| Formula | Space group | Case | Theory | Theoretical direct band gap [eV] |
|---|---|---|---|---|
| monoclinic Cd2Zr3O8 | C2/m | ε_[001] = -2.4%, uniaxial | hybrid DFT (HSE06) | 5.082 |